Computed values

| compound | symmetry | case | theory | remark | surface energy per unit area [J/m2] |
|---|---|---|---|---|---|
| hexagonal SnTiScN | P6_3mc | (10-10) surface plane, d_slab = 13.7 Å | HSEsol | doubtful: it includes the strain energy of another functional's geometry | 2.09 |
| tetragonal RhCaSiN | P4/nmm | (100) surface plane, d_slab = 7.7 Å | MACE-MPA-0 (machine-learned potential) | - | 1.22 |
| rhombohedral FeCr3 | R-3m | (0001) surface plane, d_slab = 4.8 Å | MEAM (force field) | - | 2.28 |
| orthorhombic Sr2OTe | Cmcm | (010) surface plane, d_slab = 14.6 Å | DFT-r2SCAN | - | 0.54 |
| tetragonal Fe4RuTi5 | P4/mmm | (110) surface plane, d_slab = 6.3 Å | DFT-PBEsol | - | 2.87 |
| tetragonal CuZr4As | P4/mcc | (101) surface plane, d_slab = 4.1 Å | DFT-PBEsol | - | 1.73 |
| MoSi3C4 | Cm | (010) surface, 6.1 Å film | DFT (LDA) | doubtful: it includes the strain energy of another functional's geometry | 2.46 |
| hexagonal Os2B3 | P6_3/mmc | (10-10) surface plane, d_slab = 10.1 Å | PET-MAD-S 1.6 (machine-learned potential) | - | 2.90 |